Calculated properties

Si(100)-(2×1), with one H on each dimer atom, band of the symmetric C-H stretch of CH2 bonded to C and Si (mixed with the symmetric C-H stretch of CH2 bonded to two C; one mode per cell) at the reacting site after the step Si-H* + Si(nPr)Cl3 → Si-Si(nPr)Cl2* + HCl, 1.2 nm² cell by rev-vdW-DF2 (remark: not checked against measurements; the product may have lower forms) → IR band intensity per simulation cell (electric field along the surface normal) 4.5 km/mol
amorphous SiO₂ surface carrying 4.1 × 10¹⁴ OH/cm², band of the umbrella of SiH3 bonded to O (one mode per cell) at the reacting site after the step O-H* + SiH3(NiPr2) → O-SiH3* + HNiPr2, slab model with a cell area of 1.5 nm² by r2SCAN+rVV10 (remark: not checked against measurements; one small patch, and a learned potential made the glass; the product may have lower forms) → IR band intensity per simulation cell (electric field along the surface normal) 5.5 km/mol